revPBE gives tetragonal lead titanate [P4mm] (-1.5% axial strain in the [110] direction) an energy relative to the unstrained cell of 1.759 meV/atom and a uniaxial stress, positive in tension of -2.526 GPa. MACE-MPA-0+D3(BJ) (machine-learned potential) predicts that TiSi2O6 [C2] (+1.5% (001) biaxial strain, out-of-plane dimension fixed) has an energy relative to the unstrained cell of 1.554 meV/atom and a mean in-plane stress, positive in tension of 1.127 GPa. Tersoff (force field) predicts that Si7C [P-43m] (+1% uniaxial strain along [001]) has an energy relative to the unstrained cell of 0.641 meV/atom and a uniaxial stress, positive in tension of 1.227 GPa. GFN1-xTB (tight binding) gives tungsten triselenide [P4/mbm] (+1.5% (001) biaxial strain, out-of-plane dimension fixed) (remark: doubtful: it relaxed to a cell whose proportions differ from the given one's by over 8%) an energy relative to the unstrained cell of 1.061 meV/atom and a mean in-plane stress, positive in tension of 0.329 GPa. PET-OMat-S (machine-learned potential) gives Ge2SiN4 [Cc] (sheared by +1.12% between the [010] and [001] axes) an energy relative to the unstrained cell of 0.435 meV/atom and a shear stress of 1.125 GPa. PBE predicts that NbVO5 [Pmn21] (-2% uniaxial strain along [010]) has an energy relative to the unstrained cell of 1.760 meV/atom and a uniaxial stress, positive in tension of -1.930 GPa. PBE gives BaSrBi [Imm2] (-3.6% (100) biaxial strain, out-of-plane dimension fixed) an energy relative to the unstrained cell of 26.48 meV/atom and a mean in-plane stress, positive in tension of -2.825 GPa. MACE-MPA-0 (machine-learned potential) gives Co2Pt2PdNi [C2/m] (-1% biaxial strain parallel to (001)) an energy relative to the unstrained cell of 2.978 meV/atom and a mean in-plane stress, positive in tension of -3.630 GPa. PBE gives Ag2LiCl2Br [P3m1] (+1.5% biaxial strain parallel to (0001)) an energy relative to the unstrained cell of 1.092 meV/atom and a mean in-plane stress, positive in tension of 0.473 GPa. MACE-MPA-0 (machine-learned potential) predicts that a two-dimensional (2D) nanosheet of Bi2ScIn3Sb2Te12 (in-plane εxx = εyy = +1.5%) has an energy relative to the unstrained cell of 2.933 meV/atom and a mean in-plane stress, positive in tension of 0.930 N/m. PET-OMat-S (machine-learned potential) predicts that a two-dimensional (2D) nanosheet of WSeTe (in-plane εxx = εyy = -0.5%) has an energy relative to the unstrained cell of 0.660 meV/atom and a mean in-plane stress, positive in tension of -0.622 N/m. PET-OMat-S (machine-learned potential) gives ordered PbS0.2Se0.4Te0.4 [R3m] (+2.4% biaxial strain parallel to (0001)) an energy relative to the unstrained cell of 6.383 meV/atom and a mean in-plane stress, positive in tension of 1.320 GPa.